{"compound": "porous methylated silica glass (SiCOH) containing two CH3 groups per three Si (modeled by Si₂₇C₁₈O₄₅H₅₄)", "system": "one He atom, at rest in the deepest energy well of a single cell, centered 2.72 Å from the closest atom of the undisturbed matrix, with a closest contact of 2.75 Å between He and H", "method": "r²SCAN+rVV10", "remark": "the glass is a bond-switching model", "net atomic charge on He (Bader) [e]": -0.01, "Δr_max of the host atoms [angstrom]": 0.03, "glass strain energy [eV]": 0.00}